First-principles data

Formula; Space group; Theory; Remark; Density of states within about 0.4 eV of the Fermi level [states/eV per atom]; Spin polarisation near the Fermi level [%]; Largest spin moment on one atom [μB]; experimental value
alpha-NaFeO2; R-3m; PBEsol; not the ground state; 0.625; -0.71; 3.868; NaFeO2 (β, Pna21): ordered moment 4.2 μB (for Fe, 290 K)